Simulation summary

PBEsol gives Cu6PtCo (P-6m2) a magnetic moment per atom of 0.18 μB per atom. r²SCAN gives Heusler AlCo2V (remark: without LO-TO splitting) a highest-frequency Γ mode without LO–TO splitting of 364 1/cm. PBE predicts that GaV6TmGe5 (P-6m2) has a formation enthalpy of -0.41 eV/atom. PBEsol predicts that ZnPtY2 (P4/mmm) has a formation enthalpy of -0.78 eV/atom. PET-OMat-S (machine-learned potential) gives Hf2GeTiO8 (P-4m2) a volume of 10.8 Å³ per atom. SevenNet-l3i5 (machine-learned potential) predicts that GeSiO2S2 (C2) (+2.25% shear strain between [010] and [100]) has a strain energy per atom of 1.084 meV atom⁻¹ and a shear component of the stress tensor of 0.785 GPa. PET-OMAD-S (machine-learned potential) gives SnGeO4 (I-4m2) a volume of 12.1 Å³ per atom. HSE06@PBE predicts that In2AlGa3N6 (P31m) (+3% uniaxial strain along [1-100], other dimensions held) has a theoretical bandgap of 2.17 eV. rev-vdW-DF2 predicts that β-SnS (-1.6% uniaxial strain along [001]) has a lowest ω_opt(Γ) (< 0 if imaginary) of -54.64 1/cm. PBEsol gives GeSi2 (Imma) (at 4.5 GPa) a theoretical bandgap of 0.30 eV. PBEsol gives an isolated sheet of TiSSe a lowest ω_opt(Γ) (< 0 if imaginary) of 123.4 1/cm. LDA predicts that Ge3Sn (P-6m2) (remark: doubtful) has a mean Fermi velocity ⟨vF⟩ of 11.29 10⁵ m/s.